{"formula": "free-standing Hf₀.₅Zr₀.₅O₂ slab (parent phase: tetragonal P42/nmc, orientation: (100), cation layers: 8)", "case": "indexed on a 3.6 × 3.6 × 5.2 Å cell, Hf and Zr in alternate planes, with 3 × (O replaced by NH) on each face per 37 Å² cell", "xc": "r2SCAN on r2SCAN+rVV10 geometries", "remark": "not checked against measurements; the bare film is only metastable; it may have no barrier to the lower form; only metastable", "formation energy per NH replacing one O of the pristine slab, using NH₃ and producing H₂O (negative if favorable) [eV]": 0.914}
{"formula": "c-ZrO₂ (100) slab in vacuum (Fm-3m, 6 cation layers)", "case": "with 1 H2O taken up on each face per 26 Å² cell", "xc": "r2SCAN+rVV10", "remark": "this method missed its lab check; the film left that phase as it relaxed, and what it became depends on the search; the bare film was held to its symmetry", "energy of adsorption on the initially bare film, per H₂O (negative when energetically favoured) [eV]": -4.016}